the gas-phase reaction BiEtCl2 → BiCl2 + Et was studied in ωB97M-V//PBE0-D3(BJ) (remark: not checked against measurements), where its bond dissociation enthalpy (BDE) at 298 K equals 197.7 kJ mol⁻¹, its ΔrG (298 K, 1 bar) equals 142 kJ mol⁻¹, its ΔrG (500 K, 1 bar) equals 104 kJ mol⁻¹ and its ΔrG (700 K, 1 bar) equals 65 kJ mol⁻¹.
Within ωB97M-V//ωB97X-D3(BJ), gaseous IrMeF3 (name: trifluoro(methyl)iridium) (remark: a ground state's spin is unsure) is found to have a positive-ion energy change on relaxing from the neutral's geometry of -1.54 eV and an anion relaxation energy (E_relaxed − E_neutral geometry) of -0.52 eV.